First-principles data

r2SCAN+U run on U3O7S [Pm] finished: nearest neighbours (U–O) = 2.01 Å, nearest neighbours (U–S) = 2.54 Å
r2SCAN meta-GGA run on SrRh2 [P63/mmc] finished: absorption of a small sphere in water (400 to 700 nm) = 17 μm²/μm³, absorption of a small sphere in water (700 to 1350 nm) = 4.7 μm²/μm³
r2SCAN+rVV10 shifted to the HSE06 gap run on Ce2Rb2S5 [Cmce] finished: refractive index at long wavelengths = 2.81, electronic permittivity = 7.90, refractive index at 589 nm = 2.89, birefringence at long wavelengths = 0.637, birefringence at 589 nm = 0.490, onset of direct absorption at 1 per μm = 1.46 eV
HSE06 hybrid DFT run on RbTb2Ag3Te5 [Cmcm] (remark: 4f levels left out) finished: theoretical least direct gap = 1.70 eV, theoretical band gap with spin-orbit coupling = 1.36 eV, theoretical least direct gap with spin-orbit coupling = 1.52 eV
r2SCAN+rVV10 run on AlNSeBr3 [P2_1/c] finished: distance to the next valence band = 0.00 eV
r2SCAN meta-GGA run on Sn3PtSr [I4mm] finished: wavelength (dip in reflectance) = 700 nm, reflectance (dip in reflectance) = 52 %
r2SCAN meta-GGA run on Sc2CuAl8 [P4/mmm] finished: interband ε2 (0.5 eV) = 52, interband ε2 (0.75 eV) = 42, interband ε2 (1 eV) = 26, interband ε2 (1.25 eV) = 19, interband ε2 (1.5 eV) = 25, interband ε2 (2 eV) = 25
r2SCAN meta-GGA run on SrGa2 [P6/mmm] finished: plasma frequency = 3.93 eV, rms Fermi velocity = 6.27 ×10⁵ m/s, resistivity times mean free path = 21.2 ×10⁻¹⁶ Ω m², lowest plasma frequency = 2.68 eV, highest plasma frequency = 4.42 eV, resistivity times mean free path along best axis = 17.1 ×10⁻¹⁶ Ω m²
r2SCAN+rVV10 run on K2MgCdSb2 [P-4m2] finished: field gradient Vzz (K) = 0.41 ×10²¹ V/m², field gradient's asymmetry (K) = 0.72, quadrupole coupling size (K) = 0.597 MHz, highest NQR line (K) = 0.324 MHz, field gradient Vzz (Mg) = -0.194 ×10²¹ V/m², field gradient's asymmetry (Mg) = 0.00
r2SCAN meta-GGA run on antifluorite Li2Po finished: r2SCAN gap without the coupling = 2.57 eV
r2SCAN meta-GGA run on TlRb3O3 [P2_1/c] finished: electron mass (along b) = 0.47 m_e, electron mass (at 3° from [101]) = 0.49 m_e, electron mass (at 25° from [10−1]) = 0.52 m_e
r2SCAN+rVV10 run on Ba4OSe3 [Pmm2] finished: mean Bader basin volume (Ba) = 28.5 Å³, mean Bader basin volume (O) = 24.0 Å³, mean Bader basin volume (Se) = 41.7 Å³